DFT results

When elpasolite K₂NaLuF₆ is calculated with DFT (r2SCAN), the Pugh ratio (K/G) is 1.81, the longitudinal speed of sound is 4.37 km/s, the speed of sound (transverse waves) is 2.46 km/s, the vm is 2.74 km/s, the TD is 323 K and the lower limit of lattice thermal conductivity is 0.81 W/m·K.

When Ta2CoIr5 (Amm2) is calculated with DFT (r2SCAN) (remark: metallic, and in good metals electrons carry most of the heat), the Pugh ratio (K/G) is 1.82, the longitudinal speed of sound is 5.29 km/s, the speed of sound (transverse waves) is 2.98 km/s, the vm is 3.31 km/s, the TD is 405 K and the lower limit of lattice thermal conductivity is 1.1 W/m·K.

When TiV₅(PO₄)₆ (P1) is calculated with r²SCAN+U, the Pugh ratio (K/G) is 2.76, the longitudinal speed of sound is 8.19 km/s, the speed of sound (transverse waves) is 4.05 km/s, the vm is 4.54 km/s, the TD is 590 K and the lower limit of lattice thermal conductivity is 1.7 W/m·K.

When CrWMoO₆ (P3̄1c) is calculated with r²SCAN+U, the Pugh ratio (K/G) is 1.96, the longitudinal speed of sound is 6.83 km/s, the speed of sound (transverse waves) is 3.76 km/s, the vm is 4.19 km/s, the TD is 559 K and the lower limit of lattice thermal conductivity is 1.6 W/m·K.

When Y₃RhPd (P1̄) is calculated with DFT (r2SCAN) (remark: metallic, and in good metals electrons carry most of the heat), the Pugh ratio (K/G) is 3.45, the longitudinal speed of sound is 4.11 km/s, the speed of sound (transverse waves) is 1.88 km/s, the vm is 2.12 km/s, the TD is 218 K and the lower limit of lattice thermal conductivity is 0.53 W/m·K.

We ran DFT (r2SCAN) on Zr₂Co₃Ni (R3̄m) (remark: metallic, and in good metals electrons carry most of the heat) and found that its Pugh ratio (K/G) is 2.41, its longitudinal speed of sound is 5.47 km/s, its speed of sound (transverse waves) is 2.83 km/s, its vm is 3.17 km/s, its TD is 391 K and its lower limit of lattice thermal conductivity is 1.1 W/m·K.

When Sc₂Cu₃Au (P4mm) is calculated with DFT (r2SCAN) (remark: metallic, and in good metals electrons carry most of the heat), the Pugh ratio (K/G) is 2.53, the longitudinal speed of sound is 4.61 km/s, the speed of sound (transverse waves) is 2.34 km/s, the vm is 2.63 km/s, the TD is 312 K and the lower limit of lattice thermal conductivity is 0.82 W/m·K.

When SrMnSeO6 (P312) is calculated with r²SCAN+U, the Pugh ratio (K/G) is 2.01, the longitudinal speed of sound is 6.49 km/s, the speed of sound (transverse waves) is 3.55 km/s, the vm is 3.96 km/s, the TD is 508 K and the lower limit of lattice thermal conductivity is 1.4 W/m·K.